First-principles data

Crystal & Symmetry & Method & Result \\
\hline
KAu & Fm-3m & HSE & computed minimum direct band gap 2.71 eV; computed fundamental gap including spin–orbit effects 2.53 eV \\
BaCrSb & P4/nmm & HSE & computed minimum direct band gap 0.14 eV \\
Bi2FePdO6 & Pc & r2SCAN+U+rVV10 & computed minimum direct band gap 1.26 eV \\
Re3HSe4 & C2/m & HSE & computed minimum direct band gap 1.99 eV; computed fundamental gap including spin–orbit effects 1.44 eV \\